Simulation summary

With r²SCAN, we obtain for a Ga atom (with a share of the trapped electrons; neighbours O at 1.87, 1.91, 2.09 and 2.10 Å; nearest metal Zn at 2.50 Å; 1.81 Å from the defect) at an O vacancy (charge 0; the missing O was bonded to 1 Ga and 3 Zn; nearest metals Zn at 1.7 Å, Ga at 1.8 Å, Zn at 2.2 Å, Zn at 3.3 Å and Zn at 3.5 Å) in low-density amorphous InGaZnO₄ (5.53 g/cm³) (remark: such values missed their lab check; a learned potential made the glass; the sign means little, as η is near 1) a ⁷¹Ga quadrupolar coupling constant C_Q of 14.4 MHz and a quadrupole asymmetry parameter η of 0.98.